Computed values

compound & system & theory & remark & perpendicular height above the outermost heavy atom of the adsorbate-free substrate [Å] \\
\hline
SiO$_2$ (amorphous, 4.1 surface OH per nm²) & C atom (in C8H18MoN2; bonded to N and 3 C; C-N 1.45 Å, C-C 1.53 Å) of the adsorbed product of the step O-H* + O-Mo(NtBu)2(NMe2)* → (O)2Mo(NtBu)2* + HNMe2 (earlier: Mo(NtBu)2(NMe2)2 binds at O-H and loses NMe2 as HNMe2), θ = 0.69 nm⁻² & r2SCAN+rVV10 & one small patch, and a learned potential made the glass; the surface is metastable, as it has a lower form; the product may have lower forms & -0.1 \\
clean α-Al$_2$O$_3$(0001) slab & F atom (bonded to Cl; F-Cl 1.65 Å) of intact adsorbed ClF3, θ = 0.73 nm⁻² & r2SCAN+rVV10 & at best metastable, as a reacted form is lower & 2.8 \\
NH$_2$/H-terminated Si(100)-(2×1) (one of each per dimer, all NH$_2$ on the same side of the dimer row) & Cl atom (bonded to Si; Cl-Si 2.18 Å) of intact adsorbed SiH2Cl2, θ = 0.85 nm⁻² & r2SCAN+rVV10 & at best metastable, as a reacted form is lower & 1.6 \\